First-principles data

rev-vdW-DF2 gives the reaction HCHO* → HCO* + H* on Rh(100) a carbon-hydrogen distance in the activated complex (bond being broken) of 1.50 Å, a modulus of the imaginary harmonic frequency of the transition structure on a rigid slab of 720 1/cm, a net charge on the adsorbate at the saddle point (Bader partitioning) of -0.51 e and a ZPE correction to the forward barrier of -0.09 eV.
rev-vdW-DF2 gives (CH₃)₂NNH₂* + O* → CH₃N(CH₂)NH₂* + OH* on Mo(110) (10.7 O/nm² precoverage) (1.12 nm² cell) (remark: the layer has a lower arrangement that the search missed; the layer rearranges into a higher form than its reference, and a lower one may exist) a carbon-hydrogen distance in the activated complex (bond being broken) of 1.53 Å, a r(H···O) of the newly forming bond in the transition structure of 1.11 Å, a modulus of the imaginary harmonic frequency of the transition structure on a rigid slab of 953 1/cm, a net charge on the adsorbate at the saddle point (Bader partitioning) of -0.83 e and a ZPE correction to the forward barrier of -0.16 eV.
rev-vdW-DF2 gives the elementary step CH₂* → CH* + H* on the Al/Cu-terminated θ-CuAl₂(101) surface a carbon-hydrogen distance in the activated complex (bond being broken) of 1.76 Å, a modulus of the imaginary harmonic frequency of the transition structure on a rigid slab of 985 1/cm, a net charge on the adsorbate at the saddle point (Bader partitioning) of -1.61 e and a ZPE correction to the forward barrier of -0.12 eV.
rev-vdW-DF2 predicts that CH₃CCH(ads) → CH₂CCH(ads) + H(ads) on CoSi₂(110) with mixed Co/Si termination has a carbon-hydrogen distance in the activated complex (bond being broken) of 1.73 Å, a modulus of the imaginary harmonic frequency of the transition structure on a rigid slab of 788 1/cm, a net charge on the adsorbate at the saddle point (Bader partitioning) of -1.55 e and a ZPE correction to the forward barrier of -0.17 eV.
rev-vdW-DF2 predicts that the step CH₃CH₂I* → CH₂CH₂I* + H* on hfac-precovered Ru(0001) (1.3 hfac/nm²) (1.59 nm² cell, hfac: hexafluoroacetylacetonate) (remark: a reactant or product has no intact minimum; further bonds break past the saddle) has a carbon-hydrogen distance in the activated complex (bond being broken) of 1.19 Å, a modulus of the imaginary harmonic frequency of the transition structure on a rigid slab of 51 1/cm, a net charge on the adsorbate at the saddle point (Bader partitioning) of 0.12 e and a ZPE correction to the forward barrier of -0.12 eV.
rev-vdW-DF2 predicts that the reaction Zr(CH3CH(CH2)CH3)Br3* → Zr(CH3C(CH2)CH3)Br3* + H* on Al-terminated D023-ZrAl3(110) (remark: the barrier may be too low, as DFT didn't follow the whole path) has a carbon-hydrogen distance in the activated complex (bond being broken) of 1.50 Å, a modulus of the imaginary harmonic frequency of the transition structure on a rigid slab of 564 1/cm, a net charge on the adsorbate at the saddle point (Bader partitioning) of -1.18 e and a ZPE correction to the forward barrier of -0.13 eV.
rev-vdW-DF2 gives CH₃CH₂I* → CH₂CH₂I* + H* on Pt(111) (remark: further bonds break past the saddle) a carbon-hydrogen distance in the activated complex (bond being broken) of 1.23 Å, a modulus of the imaginary harmonic frequency of the transition structure on a rigid slab of 140 1/cm, a net charge on the adsorbate at the saddle point (Bader partitioning) of 0.38 e and a ZPE correction to the forward barrier of -0.13 eV.
rev-vdW-DF2 gives the reaction Ni(EtCp)2* → Ni(cyclo[C(CHCH3)CHCHCHCH])(EtCp)* + H* on Al/Ni-terminated NiAl(110) precovered with 2.4 (EtCp) per nm² (1.64 nm² cell) (remark: the barrier may be too high, as the path starts above the reactants' lowest state; the layer rearranges into a higher form than its reference, and a lower one may exist; the search may have missed a lower arrangement of the layer) a carbon-hydrogen distance in the activated complex (bond being broken) of 1.72 Å, a modulus of the imaginary harmonic frequency of the transition structure on a rigid slab of 1002 1/cm, a net charge on the adsorbate at the saddle point (Bader partitioning) of -0.11 e and a ZPE correction to the forward barrier of -0.19 eV.
rev-vdW-DF2 gives Ir(cod)* ⟶ Ir(cyclo[CCH₂CH₂CHCHCH₂CH₂CH])* + H* over iridium(100) (cod: 1,5-cyclooctadiene) a carbon-hydrogen distance in the activated complex (bond being broken) of 1.43 Å, a modulus of the imaginary harmonic frequency of the transition structure on a rigid slab of 798 1/cm, a net charge on the adsorbate at the saddle point (Bader partitioning) of 0.20 e and a ZPE correction to the forward barrier of -0.19 eV.
rev-vdW-DF2 gives the reaction CH2CN* → CHCN* + H* on Al/Ru-terminated RuAl(110) a carbon-hydrogen distance in the activated complex (bond being broken) of 1.55 Å, a modulus of the imaginary harmonic frequency of the transition structure on a rigid slab of 866 1/cm, a net charge on the adsorbate at the saddle point (Bader partitioning) of -1.30 e and a ZPE correction to the forward barrier of -0.18 eV.
rev-vdW-DF2 gives the reaction CH3CHCHC* → CH2CHCHC* + H* on Ni/Si-terminated NiSi(010) (axes b < a < c) a carbon-hydrogen distance in the activated complex (bond being broken) of 1.54 Å, a modulus of the imaginary harmonic frequency of the transition structure on a rigid slab of 1037 1/cm, a net charge on the adsorbate at the saddle point (Bader partitioning) of -1.70 e and a ZPE correction to the forward barrier of -0.15 eV.
rev-vdW-DF2 gives the reaction Ti(N(CH3)2)3(Cp)* → Ti(cyclo[CCHCHCHCH])(N(CH3)2)3* + H* on Si-terminated C54-TiSi2(111) precovered with 2.8 (Cp) per nm² (1.82 nm² cell) a carbon-hydrogen distance in the activated complex (bond being broken) of 1.54 Å, a modulus of the imaginary harmonic frequency of the transition structure on a rigid slab of 776 1/cm, a net charge on the adsorbate at the saddle point (Bader partitioning) of -0.69 e and a ZPE correction to the forward barrier of -0.11 eV.